At the RPBE//rev-vdW-DF2 level, atomic H on Co/Si-terminated CoSi(100) precovered with 1.9 cyclopentadienyl (Cp) groups per nm² (in-plane cell area 1.56 nm²) (remark: the same calculation in rev-vdW-DF2 missed its lab check on clean surfaces) shows a formation energy relative to H2(g) of -0.11 eV.

At the r²SCAN with semicore states level, an O atom (bonded to 2 In and 2 Ga at 1.89 to 2.47 Å) in amorphous multicomponent oxide with In, Ga and Zn cations in a mole ratio of 1:4:1 (no defects, quench #4) (remark: such values missed their lab check; a learned potential made the glass) shows a ¹⁷O NMR quadrupolar coupling parameter C_Q of 1.79 MHz.